When cubic TaCo2 (#227) (at 12 gigapascals) is calculated with HISS, the net moment is 0.67 μB per atom.
When Cr2Te2BrI (Pmm2) (spins ferromagnetic) is calculated with HSE03, the net moment is 1.02 μB per atom.
When trigonal MnNiTe2O8 (#164) is calculated with PBEsol, the net moment is 0.25 μB per atom.
When trigonal MnS2 (#164) (+1.2% (0001) biaxial strain) is calculated with rev-vdW-DF2, the net moment is 0.95 μB per atom.